Relaxed structures from a DFT study of BH2 adsorbed on Rh(100)

They can include metastable forms and reference structures, such as a clean host or a free molecule. Learned potentials proposed many of the starting structures, and made any amorphous part.

A slab (BH2Rh80), relaxed in rev-vdW-DF2 with the first 48 atoms held:
83
Lattice="10.7803 0 0 0 10.7803 0 0 0 22.5" pbc="T T F"
Rh 0 0 6
Rh 2.695 0 6
Rh 5.39 0 6
Rh 8.085 0 6
Rh 0 2.695 6
Rh 2.695 2.695 6
Rh 5.39 2.695 6
Rh 8.085 2.695 6
Rh 0 5.39 6
Rh 2.695 5.39 6
Rh 5.39 5.39 6
Rh 8.085 5.39 6
Rh 0 8.085 6
Rh 2.695 8.085 6
Rh 5.39 8.085 6
Rh 8.085 8.085 6
Rh 1.347 1.347 7.906
Rh 4.043 1.347 7.906
Rh 6.738 1.347 7.906
Rh 9.433 1.347 7.906
Rh 1.347 4.043 7.906
Rh 4.043 4.043 7.906
Rh 6.738 4.043 7.906
Rh 9.433 4.043 7.906
Rh 1.347 6.738 7.906
Rh 4.043 6.738 7.906
Rh 6.738 6.738 7.906
Rh 9.433 6.738 7.906
Rh 1.347 9.433 7.906
Rh 4.043 9.433 7.906
Rh 6.738 9.433 7.906
Rh 9.433 9.433 7.906
Rh 0 0 9.811
Rh 2.695 0 9.811
Rh 5.39 0 9.811
Rh 8.085 0 9.811
Rh 0 2.695 9.811
Rh 2.695 2.695 9.811
Rh 5.39 2.695 9.811
Rh 8.085 2.695 9.811
Rh 0 5.39 9.811
Rh 2.695 5.39 9.811
Rh 5.39 5.39 9.811
Rh 8.085 5.39 9.811
Rh 0 8.085 9.811
Rh 2.695 8.085 9.811
Rh 5.39 8.085 9.811
Rh 8.085 8.085 9.811
Rh 4.043 1.347 11.747
Rh 6.744 1.339 11.733
Rh 9.433 1.347 11.732
Rh 1.341 1.357 11.733
Rh 4.034 4.049 11.733
Rh 6.719 4.024 11.748
Rh 9.42 4.043 11.729
Rh 1.335 4.056 11.701
Rh 4.043 6.738 11.732
Rh 6.739 6.725 11.729
Rh 9.433 6.738 11.726
Rh 1.347 6.75 11.729
Rh 4.052 9.427 11.733
Rh 6.751 9.42 11.701
Rh 9.445 9.432 11.729
Rh 1.367 9.452 11.748
Rh 10.771 2.706 13.548
Rh 0 5.39 13.55
Rh 2.684 5.4 13.548
Rh 5.401 8.075 13.548
Rh 8.085 8.085 13.55
Rh 8.095 10.769 13.548
Rh 10.764 0.003 13.557
Rh 2.644 2.746 13.605
Rh 8.101 2.692 13.557
Rh 5.387 5.406 13.557
Rh 8.085 5.39 13.555
Rh 0 8.085 13.555
Rh 2.698 8.069 13.557
Rh 5.441 10.729 13.606
Rh 5.429 2.734 13.677
Rh 2.656 10.741 13.677
B 4.043 1.347 14.392
H 3.248 0.556 15.202
H 4.84 2.137 15.201

A slab (BH2Rh80), relaxed in rev-vdW-DF2 with the first 48 atoms held:
83
Lattice="10.7803 0 0 0 10.7803 0 0 0 22.5" pbc="T T F"
Rh 0 0 6
Rh 2.695 0 6
Rh 5.39 0 6
Rh 8.085 0 6
Rh 0 2.695 6
Rh 2.695 2.695 6
Rh 5.39 2.695 6
Rh 8.085 2.695 6
Rh 0 5.39 6
Rh 2.695 5.39 6
Rh 5.39 5.39 6
Rh 8.085 5.39 6
Rh 0 8.085 6
Rh 2.695 8.085 6
Rh 5.39 8.085 6
Rh 8.085 8.085 6
Rh 1.347 1.347 7.906
Rh 4.043 1.347 7.906
Rh 6.738 1.347 7.906
Rh 9.433 1.347 7.906
Rh 1.347 4.043 7.906
Rh 4.043 4.043 7.906
Rh 6.738 4.043 7.906
Rh 9.433 4.043 7.906
Rh 1.347 6.738 7.906
Rh 4.043 6.738 7.906
Rh 6.738 6.738 7.906
Rh 9.433 6.738 7.906
Rh 1.347 9.433 7.906
Rh 4.043 9.433 7.906
Rh 6.738 9.433 7.906
Rh 9.433 9.433 7.906
Rh 0 0 9.811
Rh 2.695 0 9.811
Rh 5.39 0 9.811
Rh 8.085 0 9.811
Rh 0 2.695 9.811
Rh 2.695 2.695 9.811
Rh 5.39 2.695 9.811
Rh 8.085 2.695 9.811
Rh 0 5.39 9.811
Rh 2.695 5.39 9.811
Rh 5.39 5.39 9.811
Rh 8.085 5.39 9.811
Rh 0 8.085 9.811
Rh 2.695 8.085 9.811
Rh 5.39 8.085 9.811
Rh 8.085 8.085 9.811
Rh 1.35 1.348 11.726
Rh 4.043 1.347 11.725
Rh 6.736 1.347 11.726
Rh 9.433 1.347 11.721
Rh 1.346 4.043 11.719
Rh 4.043 4.04 11.727
Rh 6.739 4.043 11.719
Rh 9.433 4.033 11.734
Rh 1.359 6.738 11.731
Rh 4.043 6.738 11.727
Rh 6.726 6.738 11.731
Rh 9.433 6.738 11.747
Rh 1.346 9.432 11.719
Rh 4.043 9.435 11.727
Rh 6.739 9.432 11.719
Rh 9.433 9.443 11.734
Rh 0.004 0.026 13.549
Rh 8.081 0.026 13.549
Rh 0.004 2.669 13.549
Rh 8.081 2.67 13.549
Rh 2.696 -0.001 13.551
Rh 5.389 -0.001 13.551
Rh 2.696 2.696 13.551
Rh 5.389 2.696 13.551
Rh 2.715 5.388 13.55
Rh 5.37 5.388 13.55
Rh 2.715 8.087 13.55
Rh 5.37 8.087 13.55
Rh 0.085 5.31 13.673
Rh 8 5.311 13.674
Rh 0.085 8.165 13.674
Rh 8 8.165 13.673
B 9.433 6.738 14.073
H 9.434 5.46 14.841
H 9.432 8.012 14.841

A slab (BH2Rh80), relaxed in rev-vdW-DF2 with the first 48 atoms held:
83
Lattice="10.7803 0 0 0 10.7803 0 0 0 22.5" pbc="T T F"
Rh 0 0 6
Rh 2.695 0 6
Rh 5.39 0 6
Rh 8.085 0 6
Rh 0 2.695 6
Rh 2.695 2.695 6
Rh 5.39 2.695 6
Rh 8.085 2.695 6
Rh 0 5.39 6
Rh 2.695 5.39 6
Rh 5.39 5.39 6
Rh 8.085 5.39 6
Rh 0 8.085 6
Rh 2.695 8.085 6
Rh 5.39 8.085 6
Rh 8.085 8.085 6
Rh 1.347 1.347 7.906
Rh 4.043 1.347 7.906
Rh 6.738 1.347 7.906
Rh 9.433 1.347 7.906
Rh 1.347 4.043 7.906
Rh 4.043 4.043 7.906
Rh 6.738 4.043 7.906
Rh 9.433 4.043 7.906
Rh 1.347 6.738 7.906
Rh 4.043 6.738 7.906
Rh 6.738 6.738 7.906
Rh 9.433 6.738 7.906
Rh 1.347 9.433 7.906
Rh 4.043 9.433 7.906
Rh 6.738 9.433 7.906
Rh 9.433 9.433 7.906
Rh 0 0 9.811
Rh 2.695 0 9.811
Rh 5.39 0 9.811
Rh 8.085 0 9.811
Rh 0 2.695 9.811
Rh 2.695 2.695 9.811
Rh 5.39 2.695 9.811
Rh 8.085 2.695 9.811
Rh 0 5.39 9.811
Rh 2.695 5.39 9.811
Rh 5.39 5.39 9.811
Rh 8.085 5.39 9.811
Rh 0 8.085 9.811
Rh 2.695 8.085 9.811
Rh 5.39 8.085 9.811
Rh 8.085 8.085 9.811
Rh 1.347 1.348 11.727
Rh 4.032 1.348 11.732
Rh 6.738 1.348 11.747
Rh 9.444 1.347 11.731
Rh 1.347 4.045 11.727
Rh 4.044 4.043 11.719
Rh 9.431 4.042 11.719
Rh 6.737 4.053 11.733
Rh 1.347 6.738 11.725
Rh 4.04 6.738 11.727
Rh 6.737 6.738 11.721
Rh 9.435 6.738 11.727
Rh 1.347 9.43 11.727
Rh 4.044 9.433 11.719
Rh 6.737 9.423 11.733
Rh 9.431 9.433 11.719
Rh 5.386 5.416 13.55
Rh 8.089 5.416 13.549
Rh 5.386 8.06 13.55
Rh 8.089 8.06 13.549
Rh 0.02 2.697 13.55
Rh 2.675 2.697 13.551
Rh 0.001 5.389 13.552
Rh 2.694 5.39 13.552
Rh 0.001 8.086 13.552
Rh 2.694 8.086 13.551
Rh 0.02 10.778 13.55
Rh 2.675 10.778 13.55
Rh 5.306 2.774 13.673
Rh 8.168 2.774 13.673
Rh 5.306 10.701 13.673
Rh 8.169 10.702 13.673
B 6.738 1.348 14.078
H 6.737 0.066 14.841
H 6.737 2.629 14.841
